Simulation summary

| crystal | symmetry | case | functional | absorption coefficient α at λ = 155 nm from the HSE06 band structure [per μm] | ion-clamped IPA dielectric constant computed on HSE06 bands |
|---|---|---|---|---|---|
| MnTi2S6 | P-3m1 | wavelength: 155 | HSE06 with independent particles | 86.25 | 11.20 |